With r²SCAN, we obtain for interstitial silver diffusion in W (Pm-3n) a Bader charge of Ag (at the transition state) of -0.87 e, a magnetic moment of Ag (at the transition state) of 0 μB, a relaxation volume (at the transition state) of 23.4 Å³ and a shortest Ag-W distance (at the transition state) of 2.25 Å.